Crystal & Case & Method & Remark & ΔΔE_TS (covered − clean, each vs. gas phase) [eV] \\
\hline
reaction Mo(C6H6)2* → Mo(cyclo[CCHCHCHCHCH])(C6H6)* + H* on Mo(110) precovered with 11.4 H per nm² & surface cell area 1.75 nm² & RPBE//rev-vdW-DF2 & the barrier may be too high, as the path starts above the reactants' lowest state & 0.26 \\
the reaction SiH* → H* + Si* on Rh(211) precovered with 20.6 Si per nm² & 1.07 nm² cell & rev-vdW-DF2 & this method missed its lab check on clean surfaces' barriers; the layer has a lower arrangement that the search missed; the barrier may be too high, as the path starts above the reactants' lowest state; counts from the reactant's rearranged layer; the top may be too high, as its layer is in a higher form than the reactant's; a lower path, on which other bonds change too, may exist & 3.41 \\
the reaction Ru(PhEt)(chd)* → Ru(cyclo[C(CHCH3)CHCHCHCHCH])(chd)* + H* on Ru(0001) precovered with 5.0 O per nm² & 1.59 nm² cell, PhEt: ethylbenzene, chd: 1,3-cyclohexadiene & RPBE//rev-vdW-DF2 & - & 0.37 \\
reaction Cu(dmap)2* → Cu(CH3N(CH3)CH2C(CH3)O)(dmap)* + H* on Al-terminated θ-CuAl2(001) precovered with 3.8 CH3 per nm² & 1.83 nm² cell, dmap: 1-dimethylamino-2-propoxide & r²SCAN+rVV10//rev-vdW-DF2 & the same calculation in rev-vdW-DF2 missed its lab check on clean surfaces' barriers; the barrier may be too high, as the path starts above the reactants' lowest state; the surface itself rearranges; the layer rearranges into a higher form than its reference, and a lower one may exist; the search may have missed a lower arrangement of the layer; it binds differently on the clean surface & 0.24 \\
the reaction HCHO* → HCO* + H* on Ir(111) precovered with 1.9 (MeCp) per nm² & 1.61 nm² cell & RPBE//rev-vdW-DF2 & the saddle is mainly another motion than the bond's breaking; the clean surface's cell may differ in width; the clean surface's value is doubtful & 0.16 \\